Crystal	Space group	System	Theory	Result
monoclinic Cu5Co3Ni6	Cm, no. 8	-	EAM (force field)	lowest optical phonon at the zone centre (negative if imaginary) 79.86 cm⁻¹
trigonal RbMgBiCl6	P312, no. 149	pressurized to 3 GPa	DFT-PBEsol	calculated band gap 3.8 eV
tetragonal YPdAl5	P4/mmm, no. 123	-	BLYP	bulk modulus 71 GPa
Rb4KNaLi2Te4	I-42m	on the lattice of Rb4NaAgLi2Te4	DFT-HSE06	calculated smallest direct gap 3.178 eV
trigonal InAl5As3P3	P3m1, no. 156	-1.5% strain applied along the [11-20] axis	GLLB-SC	hole mass (harmonic mean over directions) 0.328 m_e
trigonal ordered SnS1.2Te0.8	P3m1, no. 156	under biaxial strain of +1.6% in the (0001) plane	TM	density of states within about 0.4 eV of the Fermi level 0.239 states/eV per atom
trigonal Ni2PtAl3	P3m1, no. 156	under biaxial strain of +1% in the (10-10) plane	HLE17	calculated band gap 0.0 eV
orthorhombic SrPdSn4	Cmcm, no. 63	-	DFT-r2SCAN	formation energy -0.4 eV per atom
tetragonal Pt6CdAl	P4/mmm, no. 123	-	DFT-PBEsol	formation energy -0.4 eV per atom
orthorhombic CoNiAl3	Imm2, no. 44	under biaxial strain of -0.5% in the (100) plane	DFT-PBEsol	volume 13 Å³ per atom
tetragonal HfNi4Zn2Ge	P4/mmm, no. 123	-	DFT-PBEsol	volume 13 Å³ per atom
monoclinic LaMoN3	P21/m, no. 11	under biaxial strain of -2% in the (001) plane	DFT-HSE06	volume 16 Å³ per atom
Cs2K2Zn4Sb3P	Cm	+1.6% uniaxial strain along [001]	DFT-HSE06	calculated band gap 0.7 eV
monoclinic Li4Sr4As3P	Pm, no. 6	pressurized to 3 GPa	DFT-HSE06	volume 21 Å³ per atom
rhombohedral TiSe2	R3m, no. 160	-	PBEsol+DMFT	largest lasting moment of a d shell in the paramagnet 0.073 μB; largest instantaneous moment of a d shell 1.471 μB; mass enhancement of the quasiparticles 1.090
monoclinic Ca4Hf3TiO11	Pm, no. 6	-	DFT-PBEsol	formation energy -3.2 eV per atom